First-principles data

When neutral V_Pt (site 2 of 3) in Ca2MgPt4Ge3 in C222 (supercell size: 30 atoms) is calculated with HISS, the density of electronic states g(E) within roughly 0.4 eV on either side of the Fermi level is 0.351 states/eV per atom. We ran HSE06 on a neutral Ag vacancy (site 2 of 2) in CsRbAg2ZrTe4 in P2 (36-atom cell) and found that its theoretical maximum gap around the Fermi energy is 2.091 eV and its theoretical gap between the highest occupied and lowest unoccupied levels is 0.000 eV. We ran PBEsol on Ti4Mn16Al3Ga in P-43m and found that its density of electronic states g(E) within roughly 0.4 eV on either side of the Fermi level is 1.241 states/eV per atom and its mixing enthalpy with respect to F-43m TiMn4Al and F-43m TiMn4Ga is -0.361 meV per atom. When neutral V_Au (next to 6 Sb) in Au4GeSb3 in Pm-3m (supercell size: 32 atoms) is calculated with PBEsol, the density of electronic states g(E) within roughly 0.4 eV on either side of the Fermi level is 0.443 states/eV per atom.